First-principles data

| Formula | Symmetry | System | Functional | Result |
|---|---|---|---|---|
| YZrCl2 | R3m | sheet, 2 layers | PBE+D3(BJ) | cleaving energy 0.29 J/m^2 |
| yttrium boride YB6 | Pm-3m | - | LDA | near-Fermi-level density of states (DOS, window half-width ≈ 0.4 eV) 0.118 states/eV per atom |